First-principles data

crystal, case, theory, remark, result
"grain-boundary Mo in fcc Rh, S11 (113)[1-10] symmetric tilt boundary", A = 0.84 nm² per solute, r2SCAN meta-GGA, not checked against measurements, "ΔE_seg,FS from substitutional bulk Rh, minimum-energy site on either fracture surface, negative if bound -0.06 eV"
4H-SiC, "complex of interstitial fluorine and a chlorine atom occupying a carbon lattice site, ground-state configuration in each charge state", r2SCAN meta-GGA, not checked against measurements, "algebraically smallest eigenvalue of Pij, the elastic dipole tensor, in the +1 charge state with EF at the valence-band edge (positive if the crystal expands) 23.0 eV; intermediate principal double-force moment of the defect (elastic dipole, positive = expansive), charge +1, Fermi level at the top of the valence band 27.5 eV; maximum eigenvalue of the elastic dipole tensor Pij for q = +1 and EF = E_VBM (positive = expansive) 32.1 eV"
gaseous CoCp(C2H4)(CO), -, ωB97M-V//PBE0-D3(BJ), -, multiplicity of the most stable spin state 1
(0001) surface of AlN with 3/4 of the first-layer aluminum atoms bonded to NH2 and 1/4 to NH3, "etch step *Al + *NH2 + HF(g) + NH3(g) → *Al-F + NH3(g) + NH3(g) (HF turning NH2 into NH3, with NH3 as the proton's relay), in-plane cell area of 1.00 nm²", HSE06-D3(BJ)//r²SCAN+rVV10, not checked against measurements; the polar slab has an unscreened field, co-adsorption energy of the two reactant molecules (negative if bound) -1.05 eV; energy of the separated products relative to the separated reactants -1.55 eV; adsorbed product complex energy with respect to the isolated reactants 0.35 eV
Mo(110) (clean surface), "ordered monolayer of the amine C4H11N (R-NH2 → RNH2*, R = butyl), 4.09 × 10¹⁴ molecules/cm², 2 per cell", BEEF-vdW on rev-vdW-DF2 geometries, not checked against measurements, "per-molecule reaction energy ΔEr (from the uncoated surface and gaseous reactant, ΔEr < 0 favorable) -0.91 eV; substrate work function before coating 4.79 eV"
amorphous 2:1:1 indium-gallium-zinc oxide, "Zn atom (bonded to 4 O; 3.07 Å from the defect) at interstitial H (charge -1; as a hydroxyl; nearest metals Zn at 2.5 Å, Ga at 2.8 Å, In at 2.8 Å, In at 3.0 Å and In at 3.0 Å)", LAK on r²SCAN geometries, "such values missed their lab check; a learned potential made the glass; it may ionize in a larger cell; metals trap two of the electrons, and in HSE06 such forms are almost never as stable as charge +1", ⁶⁷Zn quadrupole coupling constant (C_Q) 25.9 MHz
Si(001)-(2×1)-H surface with the in-plane lattice strained −1.5% from its unstrained value, "reaction Sn (second layer) + Si (top layer) → Sn (top layer) + Si (second layer) (direct exchange between the top two layers; the two bonded atoms swap places directly, with no adatom or vacancy to help), surface supercell of 2.29 nm²", r²SCAN+rVV10, not checked against measurements, forward activation energy 3.03 eV; activation energy of the reverse reaction 3.04 eV
"PH3 on Si(100)(2×1) with a single NH2 and a single H on each dimer, the NH2 groups aligned on one side of the row", "intact molecule, surface coverage 0.85 nm^-2", r²SCAN+rVV10, not checked against measurements, Ead (negative values indicate attraction to the surface) -0.21 eV
amorphous 4:1:1 indium-gallium-zinc oxide, "O atom (neighbours In at 2.10 Å (which has 5 O), In at 2.15 Å (5 O), In at 2.18 Å (4 O); 2.34 Å from the defect) at an O vacancy holding one H (charge -1; as H on metal; the missing O was bonded to 2 In, 1 Ga and 1 Zn; nearest metals Zn at 1.8 Å, In at 1.8 Å, Zn at 2.5 Å, In at 2.7 Å and In at 3.5 Å)", r²SCAN ΔSCF, "not checked against measurements; a learned potential made the glass; it may ionize in a larger cell; metals trap two of the electrons, and in HSE06 such forms are almost never as stable as charge +1; without the cell's charged background, about 0.2 eV higher per unit of positive charge", ΔBE(O 1s) relative to the O mean in the defect-free film -0.96 eV
the gas-phase dissociation WHF3 → WHF2 + F, -, B2GP-PLYP-D3(BJ)//ωB97X-D3(BJ), not checked against measurements; a ground state's spin is unsure, D_0 5.59 eV
"(0001)-oriented α-Al2O3 with a hydroxylated surface, 15.3 bridge-bonded OH per nm²", "reaction Ru(dmbd)(CO)3 → Ru(dmbd)(CO)2* + CO (neutral ligand's displacement; dmbd = 2,3-dimethylbutadiene), surface supercell of 1.37 nm²", rev-vdW-DF2//r²SCAN+rVV10, not checked against measurements, "pre-reaction adsorption energy, negative when bound -0.53 eV; overall reaction energy, from separated reactants to separated products 0.70 eV; best-site reaction energy including product desorption, from separated reactants to separated products (best of the sites found) 0.62 eV; product-complex energy relative to the separated reactants (products adsorbed, not yet desorbed) 0.50 eV; ΔE_des of the gaseous product 0.21 eV"
Si3Ge (P-4m2) with As on 2.08% of the Si sites (7.5×10²⁰ cm⁻³), "ordered alloy, periodic array of neutral dopants, site beside 2 Si and 2 Ge, at the undoped r2SCAN lattice, site symmetry mm2, no spin-orbit coupling", LAK on r²SCAN geometries, "the same calculation in HSE06 missed its lab check; another form is close in energy, and other methods may prefer it", "theoretical bandgap shift upon doping, measured between the host-like band edges 0.011 eV"